Calculated properties

crystal & symmetry & case & method & remark & density of states within about 0.2 eV of the Fermi level [states/eV per atom] & spin polarisation near the Fermi level [%] & largest spin moment on one atom [μB] \\
\hline
FeTiB2 & #31 & (110) slab, 8.0 Å slab & PBE & not the ground state & 0.695 & -11.73 & 1.359 \\